DFT results

PET-MAD run on delafossite CuCoO₂, (01-12) slab finished: adsorption energy of whole H2O by a learned potential, which relaxed the structures = -0.96 eV
PET-MAD run on ThOSe (P4/nmm), (001) slab finished: adsorption energy of whole H2O by a learned potential, which relaxed the structures = -0.84 eV